First-principles data

According to DFT-r2SCAN, NaInGe2O6 pyroxene has a stiffness matrix element C44 of 42.6 GPa, a stiffness matrix element C55 of 29.1 GPa, a stiffness matrix element C66 of 54.7 GPa, a stiffness matrix element C15 of 15.9 GPa, a stiffness matrix element C25 of 11.4 GPa and a stiffness matrix element C35 of 17.5 GPa. At the DFT-r2SCAN level, Y2Mo3Si4 (P21/c) shows a stiffness matrix element C46 of 3.0 GPa. At the DFT-r2SCAN level, the Ca-Pd-In compound CaPd4In3 (P4/mmm) shows a stiffness matrix element C11 of 169 GPa, a stiffness matrix element C12 of 59.0 GPa, a stiffness matrix element C13 of 92.1 GPa, a stiffness matrix element C33 of 127 GPa, a stiffness matrix element C44 of 42.3 GPa and a stiffness matrix element C66 of 18.3 GPa. According to DFT-r2SCAN, La4Co3C5 (lanthanum cobalt carbide) (C2/m) has a stiffness matrix element C46 of 3.1 GPa. At the DFT-r2SCAN level, PtSnSb (platinum tin antimonide) (P2/m) shows a stiffness matrix element C11 of 121 GPa, a stiffness matrix element C12 of 82.2 GPa, a stiffness matrix element C13 of 97.4 GPa, a stiffness matrix element C22 of 114 GPa, a stiffness matrix element C23 of 81.5 GPa and a stiffness matrix element C33 of 187 GPa. At the DFT-r2SCAN level, Ti4GeAs7 (Pm) shows a stiffness matrix element C46 of -4.7 GPa. At the r2SCAN+rVV10 level, C9H10HoNO9 (P-1) shows a stiffness matrix element C24 of -0.8 GPa, a stiffness matrix element C25 of 3.1 GPa, a stiffness matrix element C26 of 2.3 GPa, a stiffness matrix element C34 of -4.2 GPa, a stiffness matrix element C35 of 19.2 GPa and a stiffness matrix element C36 of -1.8 GPa. According to r2SCAN+U, Ni5(SeO3)4Br2 (P-1) has a stiffness matrix element C24 of -9.8 GPa, a stiffness matrix element C25 of -1.9 GPa, a stiffness matrix element C26 of 2.6 GPa, a stiffness matrix element C34 of 2.6 GPa, a stiffness matrix element C35 of -5.4 GPa and a stiffness matrix element C36 of -0.6 GPa.